Task: estimate the ωB97M-V//r²SCAN+rVV10 result for SiMeCl3 adsorbed on bare monoclinic ZrO2(-111) (undissociated, 0.75 molecules/nm²) (remark: not checked against measurements; at best metastable, as a reacted form is lower in r2SCAN+rVV10).
Answer: adsorption energy (negative if bound) -1.60 eV

Q: What does r²SCAN+rVV10 with HSE06 band edges + a polaron self-interaction correction give for Cd-site Li in ordered Mg$_{0.75}$Cd$_{0.25}$Te (#215) (ordered alloy) (remark: such peaks were too low in GaN; this method missed its lab check on levels)?
A: The emission peak if radiative (electron capture at charge 0) is 1.61 eV.

Q: What does transition-state theory on HSE06-D3(BJ)//r²SCAN+rVV10 give for the etch step (*N)2(*NH)SiF + HF(g) + HF(g) → (*N)(*NH)SiF2 + *NH + HF(g) (HF breaking the Si-N back bond (to *N), with a second HF as the proton's relay) on amorphous Si3N4 with 4.3 NH2 and 4.3 NH per nm² (at the Si that starts bonded to F at 1.61, N at 1.70, N at 1.78 and N at 1.82 Å, whose 1.78 Å bond breaks, 1.16 nm² cell) (remark: r2SCAN+rVV10 missed its lab check on barriers; a higher saddle may lie on the way; a proton is already shared or passed in the adsorbed state; its edge-sharing tetrahedra may be unusually reactive; one patch of a glass that a learned potential made; one site of one small amorphous model; the surface is metastable, as it has a lower form)?
A: The log10 of the rate constant of crossing the barrier in s⁻¹ (from the adsorbed state, 25 °C) is -15.8, the log10 of the rate constant of crossing the barrier in s⁻¹ (from the adsorbed state, 250 °C) is -3.5 and the log10 of the rate constant of crossing the barrier in s⁻¹ (from the adsorbed state, 600 °C) is 3.0.

Task: estimate the rev-vdW-DF2 result for cyclo[CH(CH3)CH2CH2CH2CH2] adsorbed on Ir(100).
Answer: zero-point energy change on adsorption -0.1 eV, net Bader charge on the adsorbate 0.10 e, work function change on adsorption (one adsorbate per 1.19 nm²) -0.79 eV and highest harmonic wavenumber of the adsorbate 2999 cm-1

Q: What does rev-vdW-DF2 give for TaCl$_{5}$ adsorbed on the CH$_{3}$-precovered Si-terminated TaSi$_{2}$(10$\bar{1}$2) surface (6.5 CH$_{3}$/nm²) (periodic surface cell of 1.53 square nanometres) (remark: the surface itself rearranges)?
A: The longest Ta-Cl bond length within the adsorbate is 2.36 Å.

Q: What does r²SCAN on HSE06 geometries give for a complex of O-site C and O-site F in hafnium oxide (HfO$_{2}$) (#29) (charge 0, spin 1/2, on the O site with 3 Hf at a mean 2.10 Å and the O site with 4 Hf at a mean 2.18 Å, about C1 symmetry, nucleus: O with 4 Hf at 2.12 to 2.25 Å, 2.56 Å from the atom with the most spin) (remark: this charge is never the stable one; the electron may be partly the host's own)?
A: The quadrupole coupling eQVzz/h of ¹⁷O is -1.14 MHz and the net spin on the atom (in its Voronoi cell) is 0.060 electrons.

Q: What does HSE06 give for Cd on Si's site in diamond cubic Si (Fd-3m) (net spin 2 μB at charge 0 and 1 μB at charge -1) (remark: the spin is unsure)?
A: The mass-weighted displacement ΔQ between the charge states (0/-1) is 1.63 amu^½ Å and the largest displacement of an atom between the charge states (0/-1) is 0.09 Å.

Task: estimate the TASK result for substitutional C on the Ga site near the interface of Al$_{2}$O$_{3}$ on GaN(0001) (5.9 Å into the GaN from its (0001) gallium-face interface with Al$_{2}$O$_{3}$ (interface 1)) (remark: one site in one model; the same calculation in HSE06 missed its lab check).
Answer: transition level above valence band of GaN (+1/0) 2.77 eV

Q: What does r²SCAN+rVV10 give for the band of the symmetric Hf-Cl stretch of Cl bonded to Hf (one mode per cell) at the reacting site after the step Zn-O-H* + HfCl4 → Zn-O-HfCl3* + HCl (earlier: ZnMe2 binds at O-H and loses Me as CH4, then H2O replaces the grafted group's Me with OH, releasing CH4) on α-cristobalite SiO$_{2}$(101) surface with 4.9 single silanol groups per nm² (slab model with a cell area of 1.6 nm²) (remark: not checked against measurements; the product may have lower forms; less sure, as it couples to atoms that were held)?
A: The infrared intensity (per cell, field normal to the surface) is 0.6 km/mol.

Task: estimate the r²SCAN with a full core hole result for the O atom (of those within 4 Å) whose 1s level changes most at an O vacancy (charge +2) in a-In–Ga–Zn–O with cation ratio In:Ga:Zn = 4:1:1 (remark: such values missed their lab check; a learned potential made the glass; some sites include a lasting rearrangement of the glass).
Answer: onset of the O K-edge absorption (where the cross-section reaches 0.25 Mb, with 1 eV broadening, calibrated to ZnO's measured peak, mean over 31 sites) 531.52 eV, onset of the O K-edge absorption (where the cross-section reaches 0.25 Mb, with 1 eV broadening, calibrated to ZnO's measured peak, lowest of 31 sites) 530.23 eV, onset of the O K-edge absorption (where the cross-section reaches 0.25 Mb, with 1 eV broadening, calibrated to ZnO's measured peak, highest of 31 sites) 532.61 eV, scatter (1σ) of the onset of the O K-edge absorption (over 31 sites) 0.52 eV, onset of the O K-edge absorption (where the cross-section reaches 0.25 Mb, with 1 eV broadening, calibrated to ZnO's measured peak, mean over the 5 sites where it's bonded to 2 In and 1 Ga) 531.83 eV and onset of the O K-edge absorption (where the cross-section reaches 0.25 Mb, with 1 eV broadening, calibrated to ZnO's measured peak, mean over the 4 sites where it's bonded to 2 In, 1 Ga and 1 Zn) 531.54 eV

Task: estimate the r2SCAN result for the Pt_Ni–O_Ni pair (with O off-center) in nickel monosilicide (NiSi) (#62) (MnP structure type, 96-site cell, separated by 3.40 Å (4.18 Å between the unrelaxed lattice sites), 1 common host neighbour(s), O with 3 Si neighbours).
Answer: shortest O-Si distance 1.73 Å and displacement of O off the lattice site 1.15 Å

Task: estimate the r²SCAN+rVV10//rev-vdW-DF2 result for CH$_{3}$F adsorbate on Ni$_{2}$Al$_{3}$(10$\bar{1}$1), Al-terminated (remark: the same calculation in rev-vdW-DF2 missed its lab check on binding energies).
Answer: harmonic free energy of adsorption at 10 Pa (200 °C) 0.59 eV, harmonic free energy of adsorption at 10 Pa (300 °C) 0.80 eV and harmonic free energy of adsorption at 10 Pa (400 °C) 0.99 eV

Q: What does RPBE//rev-vdW-DF2 give for the W(CO)$_{3}$* fragmentation step giving W(CO)$_{2}$* + CO* on an W(110) slab (remark: only an estimate, as no saddle converged)?
A: The activation barrier from the adsorbed reactant is 0.38 eV.

Q: What does HISS give for missing O atom with H added, near the boundary of amorphous SiO$_{2}$ on amorphous InGaZnO$_{4}$ (depth in a-InGaZnO$_{4}$ = 3.1 Å, relative to interface 2) (remark: one site in one model; a lower structure may be missing; the passivant doesn't stay bonded at the defect; its depth differs with its charge; not checked against measurements)?
A: The binding energy (positive if bound) relative to a free H atom (charge +2 before and after) is 2.56 eV.

Q: What does ωB97M-V//ωB97X-D3(BJ) give for an intermediate of the gas-phase ligand exchange HfI4 + Al(C2H5)3 → Hf(C2H5)I3 + Al(C2H5)2I (singlet, with both the old and the new bonds) (remark: not checked against measurements)?
A: The enthalpy at 298 K relative to the separated reactants is -83.6 kJ/mol.

Q: What does r2SCAN give for a Zn atom (bonded to 4 O; 2.22 Å from the defect) at an O vacancy (charge +2; the missing O was bonded to 2 Ga and 1 Zn; nearest metals Zn at 2.2 Å, Ga at 2.4 Å, Ga at 2.9 Å, Zn at 3.3 Å and Ga at 3.3 Å) in non-crystalline Ga-Zn oxide of metal composition Ga:Zn = 5:1 (remark: not checked against measurements; a learned potential made the glass; includes a lasting rearrangement of the glass; without the cell's charged background, about 0.2 eV higher per unit of positive charge; with the core hole its sign may differ)?
A: The initial-state Zn 1s binding-energy shift (relative to its element's mean in the defect-free film) is 0.21 eV and the initial-state Zn 1s binding-energy shift (relative to the same atom without the defect) is 0.52 eV.